Computed values

Formula, Symmetry, Functional, Result
Na14Mn2O9, P-3, r2SCAN with spin–orbit coupling, orbital moment of Mn for c-axis magnetisation 0.002 μB; Mn orbital moment for magnetization along the a axis 0.002 μB
Fe2RhIr9, P4/mmm, r2SCAN with spin–orbit coupling, orbital moment of Fe for c-axis magnetisation 0.094 μB; μ_orb of Fe (spins ∥ b) 0.099 μB; μ_orb of Rh (spins ∥ b) 0.003 μB
CaMnNiGe2, I-4m2, r2SCAN with spin–orbit coupling, local orbital moment on Mn with [1 0 −0.95] as the spin quantisation axis 0.011 μB; local orbital moment on Ni with [1 0 −0.95] as the spin quantisation axis 0.013 μB; local orbital moment on Ge with [1 0 −0.95] as the spin quantisation axis 0.003 μB; local orbital moment on Mn with [1 0 0.15] as the spin quantisation axis 0.015 μB; local orbital moment on Ni with [1 0 0.15] as the spin quantisation axis -0.009 μB; local orbital moment on Ge with [1 0 0.15] as the spin quantisation axis 0.000 μB
Pd2CrSe6, C2/m, r2SCAN with spin–orbit coupling, local orbital moment on Cr with [1 0 −0.12] as the spin quantisation axis -0.001 μB; μ_orb of Cr (spins ∥ b) -0.019 μB
La2Co2In, Cmmm, r2SCAN with spin–orbit coupling, orbital moment of In for c-axis magnetisation 0.002 μB; In orbital moment for magnetization along the a axis 0.001 μB
FeCo2AuN, P4/mmm, r2SCAN with spin–orbit coupling, Au orbital moment for magnetization along the a axis 0.047 μB
MnIrS3, R-3, r2SCAN with spin–orbit coupling, orbital moment of Mn for c-axis magnetisation 0.016 μB; Mn orbital moment for magnetization along the a axis 0.014 μB
Ni6IrPd, P4/mmm, r2SCAN with spin–orbit coupling, orbital moment of Ir for c-axis magnetisation 0.176 μB; orbital moment of Pd for c-axis magnetisation 0.027 μB; Ir orbital moment for magnetization along the a axis 0.168 μB; Pd orbital moment for magnetization along the a axis 0.020 μB
La2Mn3FeSi4, P-4m2, r2SCAN with spin–orbit coupling, orbital moment of La for c-axis magnetisation -0.007 μB
RhPd14In, Amm2, r2SCAN with spin–orbit coupling, μ_orb of Rh (spins ∥ b) 0.102 μB; orbital moment of Rh for c-axis magnetisation 0.098 μB
Ba3MnS5, I4/mcm, r2SCAN with spin–orbit coupling, orbital moment of Mn for c-axis magnetisation 0.009 μB; Mn orbital moment for magnetization along the a axis -0.002 μB
NaGdHgF6, P3, r2SCAN with spin–orbit coupling, orbital moment of Gd for c-axis magnetisation 0.013 μB; Gd orbital moment for magnetization along the a axis 0.013 μB
FePt6Zn, P4/mmm, r2SCAN with spin–orbit coupling, orbital moment of Fe for c-axis magnetisation 0.054 μB; Fe orbital moment for magnetization along the a axis 0.050 μB
Heusler Fe2CrGa, -, r2SCAN with spin–orbit coupling, orbital moment of Fe for c-axis magnetisation 0.055 μB; orbital moment of Cr for c-axis magnetisation -0.014 μB; Fe orbital moment for magnetization along the a axis 0.050 μB; Cr orbital moment for magnetization along the a axis -0.010 μB
AgCrSnS4, Imma, r2SCAN with spin–orbit coupling, Cr orbital moment for magnetization along the a axis -0.019 μB; orbital moment of Cr for c-axis magnetisation -0.019 μB
Cs2TcBr2Cl4, C2/m, r2SCAN with spin–orbit coupling, local orbital moment on Tc with [−0.35 0 1] as the spin quantisation axis 0.006 μB; local orbital moment on Br with [−0.35 0 1] as the spin quantisation axis 0.002 μB; μ_orb of Tc (spins ∥ b) 0.010 μB; μ_orb of Br (spins ∥ b) 0.003 μB